tetragonal Ag2Mo5 [I4/mmm], neutral molybdenum on the silver site, 35-atom cell, Ag-rich by HSE (remark: doubtful: it includes the strain energy of another functional's geometry) => defect formation energy -1.48 eV
MgLaPdSi2 [I-4m2], neutral Mg-on-Pd antisite, 25-atom cell, from the pure elements by PET-OMAD-S (machine-learned potential) => defect formation energy 1.62 eV
MoVSe4 [Pmma], neutral Se-on-V antisite, 24-atom cell, from the pure elements by rVV10 => defect formation energy 3.94 eV
triclinic AsGaS3Se [P1], neutral selenium on the sulfur site (site 2 of 3), 36-atom cell, from the pure elements by WC (remark: doubtful: it includes the strain energy of another functional's geometry) => defect formation energy 0.16 eV
tetragonal Al2N8Sn3Zn3 [P-4], neutral native aluminum interstitial, 32-atom cell, from the pure elements by SG4 (remark: doubtful: it includes the strain energy of another functional's geometry) => defect formation energy 2.88 eV
trigonal Bi2Cs3K2Rb [P3m1], neutral fluorine interstitial, 32-atom cell, from the pure elements by HSE (remark: doubtful: it includes the strain energy of another functional's geometry) => defect formation energy -4.28 eV
orthorhombic Al5InP6 [C222], neutral phosphorus monovacancy (next to 4 Al), 24-atom cell, from the pure elements by SevenNet-l3i5+D3(BJ) (machine-learned potential) => defect formation energy 4.26 eV
SnGeSi2O8 [P-4], neutral Ge-on-Si antisite, 24-atom cell, from the pure elements by LDA (remark: doubtful: it includes the strain energy of another functional's geometry) => defect formation energy 3.89 eV
tetragonal Co8Pt [I4/mmm], neutral cobalt monovacancy (next to 11 Co and 1 Pt), 27-atom cell, Pt-rich by r²SCAN => defect formation energy 1.66 eV
monoclinic HfMo2N4Ti [C2/m], neutral hafnium monovacancy, 32-atom cell, from the pure elements by HSE (remark: doubtful: it includes the strain energy of another functional's geometry) => defect formation energy 2.92 eV
tetragonal Ca2Ga3Pd4Sn [P-4m2], neutral gallium monovacancy (4-fold site), 30-atom cell, from the pure elements by PET-OMat-S (machine-learned potential) => defect formation energy 1.03 eV
MoNi7 [Fm-3m], neutral Mo-on-Ni antisite (next to 12 Ni), 32-atom cell, Ni-rich by SevenNet-0 (machine-learned potential) => defect formation energy 0.00 eV
tetragonal InPt9Zn2 [P4/mmm], neutral platinum monovacancy (site 1 of 4), 24-atom cell, from the pure elements by GGA-PBEsol => defect formation energy 1.27 eV
triclinic As3Ga2In4Sb3 [P1], neutral indium on the arsenic site (site 3 of 3), 36-atom cell, from the pure elements by LDA (remark: doubtful: it includes the strain energy of another functional's geometry) => defect formation energy 1.58 eV
La2PbSnO6 [R3], neutral Sn vacancy, 40-atom cell, from the pure elements by GGA-PBEsol => defect formation energy 5.34 eV
orthorhombic Al3Hf2Ti2 [Cmmm], neutral aluminum on the hafnium site, 28-atom cell, from the pure elements by vdW-DF-cx (remark: doubtful: it includes the strain energy of another functional's geometry) => defect formation energy 0.73 eV